{"formula": "ordered Mg0.2Cd0.4Zn0.4O", "sg": "I-4m2, no. 119", "case": "Cu dopant on a Zn site (CuZn), substitution level 1/10", "xc": "DFT (r2SCAN)", "lattice constant a [Å]": 3.365, "lattice constant c [Å]": 23.70, "mean distance from the doped site to its 4 nearest neighbours [Å]": 1.972, "change in volume per atom [%]": -0.123}
{"formula": "HfTi2S3Se3", "sg": "Cm", "xc": "r2SCAN+D3(BJ)", "formation energy [eV/atom]": -1.53}